## reaction Ni(Me-amd)* → Ni* + Me-amd* on Al/Ni-terminated NiAl(110) precovered with 5.3 Al(CH3) per nm², 0.94 nm² cell, Me-amd: N,N'-dimethylacetamidinate
rev-vdW-DF2 results
remark: this method puts whole depositions too far uphill; an adsorbed state may be short-lived
energy of reaction with all species adsorbed separately: -0.57 eV

## gaseous WOCl4(PMe3), name: tetrachlorooxo(trimethylphosphine)tungsten
ωB97M-V without VV10//ωB97X-D3(BJ) results
dipole moment: 6.36 D

## amorphous In-Ga-Zn-O (In:Ga:Zn = 1:3:6), Zn atom (neighbours O at 1.97, 2.03, 2.07, 2.13 and 2.14 Å; nearest metal Ga at 2.79 Å; 3.32 Å from the defect) at interstitial H (charge 0; as H on metal; nearest metals Zn at 1.8 Å, Zn at 2.4 Å, Ga at 2.7 Å, Ga at 2.8 Å and In at 3.3 Å)
LAK on r2SCAN geometries results
remark: a learned potential made the glass; the structure isn't a minimum in HSE06; this form is never the stable one in HSE06
local s spin magnetization inside the PAW sphere: -0.001 electrons
p contribution to the atom's net spin in its projector augmented-wave (PAW) sphere: -0.001 electrons
l = 2 spin population in the atom's PAW augmentation sphere: 0.001 electrons

## the gas-phase protolysis SiH3N(CH3)2 + N2H4 → SiH3NHNH2 + HN(CH3)2
PW6B95-D3(BJ)//ωB97X-D3(BJ) results
ΔrH(298 K): 1.6 kJ mol⁻¹

## HfO2 in #29, interstitial palladium atom
r2SCAN meta-GGA results
remark: the spin is unsure; a lower state may be missing
no. of unpaired electrons for defect charge -4: 0.0
Pd site-projected magnetic moment inside the PAW augmentation sphere, defect charge +1: 0.62 μB
Pd site-projected magnetic moment inside the PAW augmentation sphere, defect charge -3: 0.08 μB

## surface reaction CH2C(O)CC(CH)O* + O* ⟶ CH2C(O)CC(C)O* + OH* on the Mo(110) slab
r2SCAN+rVV10//rev-vdW-DF2 results
remark: the same calculation in rev-vdW-DF2 missed its lab check
activation barrier with respect to the separately adsorbed reactants: 1.40 eV

## dissociative electron ionisation of an isolated CoCl2(OH2) molecule giving neutral CoCl(OH2), Cl⁺ and 2 outgoing electrons
B2GP-PLYP-D3(BJ)//ωB97X-D3(BJ) results
remark: not checked against measurements; spin-contaminated
minimum energy thermochemically required for the reaction at 0 K: 16.60 eV

## gaseous InH2F⁻, doublet, anion of: fluorodihydridoindium
ωB97X-D3(BJ) results
Hirshfeld charge q(In): -0.06 e
partial charge per H atom (Hirshfeld): -0.23 e
Hirshfeld charge q(F): -0.49 e
Hirshfeld atomic spin population of indium: 0.80
Hirshfeld Nα − Nβ for each H atom: 0.08
Hirshfeld atomic spin population of fluorine: 0.04

## diamond cubic Si in Fd-3m, interstitial Ca, net spin 1 μB at charge +1 and 2 μB at charge 0
HSE06 hybrid DFT results
remark: the spin is unsure; depends on the cell's size; such values missed their lab check
spectral width of the emission at T = 0 K (h⁺ capture, initial q = 0): 0.05 eV

## isolated W adatom on Al(111)
transition-state theory on r2SCAN+rVV10 results
remark: this method missed its lab check on barriers; the search for paths was incomplete; functionals disagree on its spin; the prefactor is assumed, and may be tenfold off
adatom hop rate per path along the easy diffusion direction at 25 °C: 1.8e+09 s⁻¹
adatom hop rate per path along the easy diffusion direction at 100 °C: 1.1e+10 s⁻¹
adatom hop rate per path along the easy diffusion direction at 250 °C: 1e+11 s⁻¹
adatom hop rate per path along the easy diffusion direction at 400 °C: 3.8e+11 s⁻¹

## InGaZnO4 quenched into the amorphous state at 3 K ps⁻¹, O atom (bonded to 1 In, 1 Ga and 2 Zn; 3.69 Å from the defect) at an O vacancy holding one H (charge +1; as H on metal; the missing O was bonded to 1 In, 1 Ga and 1 Zn; nearest metals In at 1.7 Å, Ga at 2.1 Å, Zn at 2.2 Å, Zn at 2.8 Å and Ga at 3.0 Å)
LAK on r2SCAN geometries results
remark: such values missed their lab check; a learned potential made the glass; the sign means little, as η is near 1
¹⁷O quadrupolar coupling constant C_Q: 1.65 MHz

## CH3N(CH)CH3 adsorbed on Cu(111)
rev-vdW-DF2 results
remark: this method missed its lab check
E_form (ref. CH4(g), NH3(g), H2(g)): 3.48 eV

## 3C-SiC, interstitial lithium atom, dopant-favourable growth limit, μ_Li − μ_Li(elemental) = -0.17 eV
r2SCAN with HSE06 band edges + a hydrogenic model with r2SCAN's band mass results
remark: a lower state may be missing; not checked against measurements
defect formation energy ΔHD,q (q = 0, EF = EV): 1.94 eV

## Al/Co-terminated CoAl(110) bearing a Cp adlayer, periodic surface cell of 1.6 square nanometres
RPBE//rev-vdW-DF2 results
remark: not checked against measurements
ΔEf per adsorbate at 0.6 nm^-2 vs. CH4(g) and H2(g), mean: 6.35 eV
ΔEf per adsorbate at 1.3 nm^-2 vs. CH4(g) and H2(g), mean: 6.40 eV
ΔEf per adsorbate at 1.9 nm^-2 vs. CH4(g) and H2(g), mean: 6.45 eV
ΔEf per adsorbate at 2.5 nm^-2 vs. CH4(g) and H2(g), mean: 6.49 eV
ΔEf per adsorbate at 3.1 nm^-2 vs. CH4(g) and H2(g), mean: 6.83 eV
ΔEf per adsorbate at 4.4 nm^-2 vs. CH4(g) and H2(g), mean: 7.04 eV

## ordered Hf0.5Zr0.5O2 in #7, carbon substitutional on oxygen, polar orthorhombic phase, Hf and Zr in alternate (001) planes, charge +3, spin 1/2, on the O site with 2 Hf and 2 Zr at a mean 2.19 Å, about C1 symmetry, nucleus: O with 2 Zr at 2.12 to 2.30 Å and 2 Hf at 2.12 to 2.33 Å, 2.76 Å from the atom with the most spin
r2SCAN on HSE06 geometries results
net unpaired spin inside the atomic Voronoi polyhedron: 0.033 electrons

## ordered In0.75Al0.25As in #215, phosphorus substitutional on arsenic, chemically ordered alloy, elemental reservoirs (Δμi = 0 for all species)
rev-vdW-DF2 with HSE06 band edges results
remark: not checked against measurements
energy of defect formation with the Fermi level at the gap centre: -0.09 eV
thermodynamically stable charge state at EF = E_VBM + Eg/2: 0.00 e

## 4-layer stack of H-MoTe2 in AbA BcB AbA BcB stacking, site order bottom to top, uppercase = anion, symmetric double-gate doping, Tel = 300 K, fixed ions
r2SCAN+rVV10 results
remark: not checked against measurements
proportion of carriers residing in layer 3 from the bottom for a total sheet hole density of 1×10¹³ cm⁻²: 0.21
proportion of carriers residing in layer 4 from the bottom for a total sheet hole density of 1×10¹³ cm⁻²: 0.28
proportion of carriers residing in layer 1 from the bottom for a total sheet hole density of 0.3×10¹³ cm⁻²: 0.12
proportion of carriers residing in layer 2 from the bottom for a total sheet hole density of 0.3×10¹³ cm⁻²: 0.41
proportion of carriers residing in layer 3 from the bottom for a total sheet hole density of 0.3×10¹³ cm⁻²: 0.26
proportion of carriers residing in layer 4 from the bottom for a total sheet hole density of 0.3×10¹³ cm⁻²: 0.21

## Pd2Al3 in #164, aluminum-on-palladium antisite defect
RPBE + dilute-defect thermodynamics results
remark: not checked against measurements
low-temperature effective formation energy at exact stoichiometry: 0.55 eV

## gaseous TeF6, name: tellurium hexafluoride
ωB97M-V//ωB97X-D3(BJ) results
EA_ad: 3.20 eV

## amorphous Si3N4 with 4.3 NH2 and 4.3 NH per 100 Å² of surface, tetrakis(tert-butoxo)hafnium adsorbed on a full inhibitor layer of acetic acid (bound by AcOH + NH2* → C2H3O2* + NH3; 4.3 per nm²), lateral cell area 1.16 nm², under 10 Pa of gas
transition-state theory on optB88-vdW//r2SCAN+rVV10 results
remark: not checked against measurements; crowded by its periodic images; one patch of a glass that a learned potential made; the slab has a lower form; with estimated vibrations
log10 θ_mol,eq (fractional, non-reactive) at 250 °C: -5.0

## tetragonal ZrO2 (P42/nmc) whose O sites are 1.56% vacant, uncompensated, Zr32O63 cell at its equilibrium lattice parameters
GGA-PBEsol results
remark: the same calculation in r2SCAN+rVV10 missed its lab check
energy referenced to the polar Pca21 structure: 24.2 meV per formula unit

## amorphous SiO2 with 4.1 OH per nm², N atom (in a molecule with no bond to the surface; bonded to 2 C and Si; accepting an H bond from O) of intact adsorbed trimethyl(pyrrolidino)silane, coverage 0.69 per nm²
r2SCAN on r2SCAN+rVV10 geometries results
remark: one small patch, and a learned potential made the glass; the surface is metastable, as it has a lower form; at best metastable, as a reacted form is lower
ground-state QTAIM charge of N: -1.46 e
final-state partial charge on N from Bader analysis, including the charge of the core hole: -1.30 e
Bader electrons gained by the adsorbate upon core-hole creation (overestimates the charge transfer): 0.12

## one W adatom on free-standing graphene with an isolated C vacancy at a biaxial tensile strain of 4%, at its final position after adsorption
r2SCAN+rVV10 results
remark: this method missed its lab check
atom–sheet distance, measured from the sheet's mid-plane: 1.13 Å

## interstitial carbon atom at the commensurate interface between tetragonal MoSi2(110) and the Ta-terminated (0001) surface of WC-type TaN, Γ = 1/0.71 atoms/nm², 4:9 interface supercell, twisted by 0.1°, TaN lattice strained 2.8% and 2.5%
r2SCAN meta-GGA results
remark: this method missed its lab check; an idealized interface, with no sites tried inside the TaN; a lower, rearranged form isn't counted; the host has moments that may be an artifact; the conductor would break within itself first
ΔW_sep per solute atom (Rice-Wang), solute on the MoSi2 fracture surface, negative for embrittlement: -0.11 eV
shift in the work of separation per unit interface area due to segregation, for cleavage leaving the solute on MoSi2: -0.02 J/m^2

## LuSi in #63, random distribution of lutetium vacancies, 12% of Lu sites, equivalent to 6.2 per 100 total lattice sites
GGA-PBEsol results
root-mean-square displacement of atoms from their ideal lattice positions: 0.05 Å
largest principal strain against the perfect crystal at equal volume (in any cell, uncertain by up to 2 points): 0.4 %

## gaseous IrMeF2, name: difluoro(methyl)iridium
ωB97M-V//ωB97X-D3(BJ) results
multiplicity of the electronic ground state: 3

## reaction Co(tmeda)Cl2(g) + 2 SiH3CH3(g) → CoSi2(s) + tmeda(g) + C2H4(g) + 3 H2(g) + 2 HCl(g), tmeda: tetramethylethylenediamine
optB88-vdW//rev-vdW-DF2 results
remark: this method missed its lab check, putting depositions too far uphill
electronic energy change of the reaction, ΔE: 1.25 eV
Gibbs free energy of reaction at 200 °C and 1 bar partial pressure of each gas: -1.29 eV
Gibbs free energy of reaction at 300 °C and 1 bar partial pressure of each gas: -1.74 eV
Gibbs free energy of reaction at 400 °C and 1 bar partial pressure of each gas: -2.19 eV

## α-Al2O3 in R-3c, interstitial N, charge 0, spin 1/2, about C1 symmetry, nucleus: Al with 5 O at 1.83 to 2.08 Å and 1 N at 1.92 Å, 1.92 Å from the atom with the most spin
HSE06 hybrid DFT results
remark: the isotropic part lacks core polarization
²⁷Al isotropic hyperfine coupling constant: -17.2 MHz
axial part b of the aluminum-27 hyperfine interaction (A∥ = A_iso + 2b): 0.69 MHz

## dissociation of CH3CC* into CH2CC* and H* on N-terminated ε-TaN(10-11)
optB88-vdW//rev-vdW-DF2 results
remark: not checked against measurements
energy of reaction with all species adsorbed separately: -0.84 eV

## gas-phase reaction HfI4 + cyclo[OSiH2OSiH2OSiH2OSiH2] → Hf(OSiH2OSiH2OSiH2OSiH2I)I3, second reactant: a molecular model of a siloxane ring of four Si; surface modeled: silica
transition-state theory with Eckart tunneling on ωB97M-V//ωB97X-D3(BJ) results
remark: not checked against measurements; another of the model's groups binds in the highest saddle, which may lie too low
log10 of the fraction of collisions leading to reaction at 100 °C (high-pressure limit): -11.7
log10 of the fraction of collisions leading to reaction at 200 °C (high-pressure limit): -10.6
log10 of the fraction of collisions leading to reaction at 300 °C (high-pressure limit): -9.9
log10 of the fraction of collisions leading to reaction at 400 °C (high-pressure limit): -9.3

## cubic InP in #216, interstitial silicon atom, defect charge of +2
HSE06 (partly with r2SCAN force constants) + T-matrix results
remark: not checked against measurements; the defect's scattering is probably a little low; a weak resonance can come from the cell's size
resonant frequency of phonon–defect scattering: 3.1 THz

## gaseous PdF3, name: palladium trifluoride
ωB97X-D3(BJ) results
Hirshfeld charge q(Pd): 0.96 e
least positive fluorine partial atomic charge (Hirshfeld): -0.32 e
highest net charge on an individual fluorine atom from Hirshfeld population analysis: -0.31 e
Hirshfeld atomic spin population of palladium: 0.68
lowest Hirshfeld spin population (Nα − Nβ) on one F atom: -0.01
maximum Hirshfeld spin population on a single F atom: 0.17